Simulation summary

formula & space group & case & functional & remark & result \\
\hline
coherent epitaxial Zr film on Mo(100) & - & film thickness 1 ML & r2SCAN+rVV10 & the slab's magnetism may be an artefact & work function Φ 3.91 eV; minimum interatomic distance between the first monolayer and substrate Mo 2.83 Å; net atomic charge from Bader analysis, per first-layer atom 0.71 e; absolute value of the Hirshfeld-projected spin moment per atom, top layer 0.24 μB; d-band centre of the outermost atomic layer, referenced to the Fermi energy 1.31 eV \\
rutile TiO2 with 1 Sc for Ti and 1 P for Ti in 8 formula units & - & lowest arrangement found, stress-free, space group Cm, the ideal rutile cell's axes a ≤ b, single domain at 0 K and fixed strain & DFT (PBEsol) & the same calculation in r2SCAN+rVV10 missed its lab check; a very soft mode makes the permittivity uncertain along one axis; the cell is polar, so this may be a frozen ferroelectric's response; undoped rutile TiO2 comes out much too soft & average static permittivity ⟨ε_s⟩ 136; static relative permittivity along the a axis 161; static permittivity in the b direction 161; static permittivity parallel to the c axis 84.8 \\
reaction CH3C(CH)C(CH)CH3* + O* → CH3C(C)C(CH)CH3* + OH* on the Ru(10-11) surface & - & - & optB88-vdW//rev-vdW-DF2 & not checked against measurements & ΔE_rxn (species adsorbed separately) -0.04 eV \\
MgO & Fm-3m & C on O's site, in its lowest form at each charge & r2SCAN meta-GGA & not checked against measurements & relaxation volume in charge state 0 6.8 Å^3 \\
TaSi2 & P6222 & interstitial Co & PBEsol on r2SCAN geometries & not checked against measurements & solution energy of Co relative to bulk Co 1.05 eV \\
bare (010) surface of NiSi (space group Pnma, b < a and b < c) & - & surface Si atom (bonded to 4 Ni and Si, and to O of the adsorbate; level with the adsorbate-free surface's top heavy atom) beside intact adsorbed MeOH, at a coverage of 0.89/nm² & r2SCAN+rVV10 & the thin slab distorts; the surface is metastable, as it has a lower form & minimum Si–Ni bond length 2.23 Å; max. Si-Ni bond distance 2.42 Å; Si–Si bond length 2.45 Å; substrate–adsorbate bond distance d(Si–O) 1.86 Å \\
Al(CH3)2F* → Al(CH3)2* + F* on W(110) & - & - & r2SCAN+rVV10//rev-vdW-DF2 & the same calculation in rev-vdW-DF2 missed its lab check & transition-state energy relative to the gas-phase reactant -1.58 eV \\
LiF (100) surface & - & reaction Li(CO)* + CO(g) → Li(CO)2* at a top Li atom (originally bonded to 5 F), in-plane supercell area: 1.18 nm2 & HSE06-D3(BJ)//r2SCAN+rVV10 & not checked against measurements; a state may be metastable & energy of reaction for ligand uptake 1.56 eV \\
gaseous BMeEt & - & name: ethyl(methyl)boron & PBE0-D3(BJ)//ωB97X-D3(BJ) & not checked against measurements & first vertical ionization energy 7.25 eV; electron affinity (adiabatic) -0.01 eV; vertical photodetachment energy of the anion 0.21 eV \\
GaN:La (8.33 cat%), layered hexagonal structure with the layers fixed flat & - & epitaxial constraint: wurtzite-phase (0001), biaxial strain -1%, single quasirandom configuration, Ga44La4N48 & DFT (PBEsol) & not checked against measurements & energy above the wurtzite film 507.7 meV per formula unit \\
HfZrO4 & Pc & Ga on Hf's site, polar orthorhombic phase, Hf and Zr in alternate (001) planes, charge +1, spin 1, about C1 symmetry, nucleus: Ga with 5 O at 1.90 to 2.04 Å, part of the defect, 2.01 Å from the atom with the most spin & HSE06 hybrid DFT & a lower, rearranged state exists; the isotropic part lacks core polarization & gallium-69 contact hyperfine constant -49.3 MHz; dipolar hyperfine coupling T(⁶⁹Ga) (A∥ = A_iso + 2T) -0.65 MHz \\
4H-CSi & P6_3mc, hexagonal & F atom occupying a C lattice site (F(C)), quasi-cubic (k) C site, total magnetic moment 1 μB for q = 0 and 0 μB for q = -1, metastable configuration for q = -1 & HSE06 + one-dimensional multiphonon theory & such values missed their lab check badly, and real capture can be far faster & σ_n (direct multiphonon, 300 K, q = 0) 6.5e-16 cm²; σ_n (direct multiphonon, 150 K, q = 0) 2.8e-16 cm²; σ_n (direct multiphonon, 450 K, q = 0) 1e-15 cm²; direct multiphonon rate coefficient for electron capture at room temperature into the defect with initial charge q = 0 1.3e-08 cm³/s; local Arrhenius activation energy of the electron-capture cross-section σ_n at about 300 K, trap charge 0 before capture 0.03 eV \\